DFT results

Compound  Space group  System  Theory  Remark  Result
Ag2K10O4PdPt  No. 139  -  vdW-DF-cx  doubtful: it includes the strain energy of another functional's geometry  formation energy from the elements -0.76 eV atom⁻¹
Ba2Mg6Sn3  No. 189  (10-10) face, 7.6 Å thin film  HSE06  doubtful: it includes the strain energy of another functional's geometry  surface energy γ 0.58 J/m^2
UAs  Fm-3m  -  MS-PBEl  -  magnetic moment per atom 1.26 Bohr magnetons per atom
Sn2Sr3Zn2  No. 71  (100) face, 11.4 Å thin film  HSE06  -  workfunction 3.24 eV